Computed values

| crystal | space group | case | functional | result |
|---|---|---|---|---|
| rhombohedral Bi2MgSnO6 | R3 | p-type carriers | r2SCAN + spin-orbit coupling | Seebeck coefficient at 900 K (doping 1e+18 per cm³) 844 μV/K; Seebeck coefficient at 900 K (doping 1e+19 per cm³) 645 μV/K; Seebeck coefficient at 900 K (doping 1e+20 per cm³) 447 μV/K; Seebeck coefficient at 900 K (doping 1e+21 per cm³) 248 μV/K |
| orthorhombic Rb2AgNbS4 | Fddd | conduction electrons | r2SCAN + spin-orbit coupling | highest power factor over relaxation time (300 K) 13 ×10¹⁰ W/(m K² s); highest power factor over relaxation time (600 K) 15 ×10¹⁰ W/(m K² s); highest power factor over relaxation time (900 K) 16 ×10¹⁰ W/(m K² s) |